Formula	Space group	System	Functional	Result
Pb2Cd2S3Te	Amm2	-	hybrid DFT (HSE06)	lattice constant a 4.391 Å; lattice constant b 9.663 Å; lattice constant c 11.62 Å; density 5.814 g/cm³; mean distance to the nearest neighbour 2.685 Å
Sr2AuAsO6	C2/m	+0.75% biaxial strain in the (010) plane	hybrid DFT (HSE06)	lattice constant a 10.73 Å; lattice constant b 5.242 Å; lattice constant c 5.091 Å; density 6.787 g/cm³; mean distance to the nearest neighbour 1.987 Å; shortest distance from As to its first shell of neighbours 1.774 Å
FeZnPb₂O₆	#146	-1.5% uniaxial strain parallel to [0001]	DFT (r2SCAN)	lattice constant a 5.499 Å; lattice constant c 14.27 Å; density 8.421 g/cm³; mean distance to the nearest neighbour 2.053 Å; shortest distance from O to its first shell of neighbours 1.996 Å; longest distance from O to its first shell of neighbours 2.428 Å
Hf₆SnBi₂	#189	P6̄2m-type order, 50% pairs of dissimilar atoms	DFT (r2SCAN)	lattice constant a 7.651 Å; lattice constant c 4.047 Å; density 13.01 g/cm³; mean distance to the nearest neighbour 2.903 Å
CdZrN2	I41/amd	-	hybrid DFT (HSE06)	lattice constant a 4.543 Å; lattice constant c 9.989 Å; density 7.464 g/cm³; mean distance to the nearest neighbour 2.225 Å; shortest distance from N to its first shell of neighbours 2.204 Å; longest distance from N to its first shell of neighbours 2.290 Å
CuBeSe₂	#122	+1% uniaxial strain parallel to [110]	DFT (r2SCAN)	lattice constant a 5.389 Å; lattice constant c 10.34 Å; density 5.099 g/cm³; mean distance to the nearest neighbour 2.268 Å; shortest distance from Cu to its first shell of neighbours 2.373 Å; longest distance from Cu to its first shell of neighbours 2.376 Å
FeCoNi₂	#139	(001) biaxial strain, ε = +2.4%	DFT (r2SCAN)	lattice constant a 3.565 Å; lattice constant c 6.996 Å; density 8.673 g/cm³; mean distance to the nearest neighbour 2.497 Å; shortest distance from Ni to its first shell of neighbours 2.497 Å; longest distance from Ni to its first shell of neighbours 2.521 Å
Zr₄HfAlN₆	#12	(001) biaxial strain, ε = +0.5%	DFT (r2SCAN)	lattice constant a 12.43 Å; lattice constant b 3.276 Å; lattice constant c 8.031 Å; density 6.997 g/cm³; mean distance to the nearest neighbour 2.049 Å; shortest distance from Zr to its first shell of neighbours 2.047 Å